* β-Ga2O3 (C2/m), Co on Ga's site, on the Ga site with 6 O neighbours at a mean 2.00 Å, net spin 2 μB at charge 0 and 3 μB at charge -1, in a metastable form at charge 0: HISS (remark: a lower electronic state was found; such barriers missed their lab check, and real ones can be far lower) classical capture barrier from the configuration-coordinate curves (electron capture at charge 0) 0.43 eV, Marcus capture barrier (electron capture at charge 0) 0.46 eV
* beta-Si3N4 (P63/m), O on N's site next to interstitial H, on the N site with 3 Si neighbours at a mean 1.74 Å, net spin 1 μB at charge -1 and 0 μB at charge -2, in a metastable form at charge -1: DD-r2SCAN (remark: one charge is never the lowest (negative U); it has rearranged away from the named sites; the pair isn't bound at some charges; one vibration describes it poorly; such barriers missed their lab check, and real ones can be far lower) classical capture barrier from the configuration-coordinate curves (electron capture at charge -1) 0.05 eV, Marcus capture barrier (electron capture at charge -1) 0.01 eV, Marcus capture barrier (hole capture at charge -2) 0.85 eV